Calculated properties

InGaPSb [I-4m2]
functional: DFT-PBEsol
remark: doubtful: it includes the strain energy of another functional's geometry
E_form: -0.1 eV per atom

Ti₂Nb₂Si₃Ge [#25]
functional: optB88-vdW
remark: doubtful: it includes the strain energy of another functional's geometry
E_form: -0.3 eV per atom

Ga₃InB₂N₆ [#156]
functional: PET-OMAD-S (machine-learned potential)
remark: doubtful: it includes the strain energy of another functional's geometry
E_form: 0.2 eV per atom

Ge₆S₅Se [#164]
functional: DFT-PBE
E_form: -0.2 eV per atom

spinel CdAl₂S₄
functional: DFT (LDA)
E_form: -1.1 eV per atom

TiP [#194]
functional: TPSS
remark: doubtful: it includes the strain energy of another functional's geometry
E_form: -1.2 eV per atom
experiment: formation enthalpy = -283 kJ/mol (hexagonal, 298 K)

As2S2Te [I41md]
functional: rev-vdW-DF2
E_form: 0.0 eV per atom

ZrSiC₂ [#186]
functional: SevenNet-0 (machine-learned potential)
E_form: -0.2 eV per atom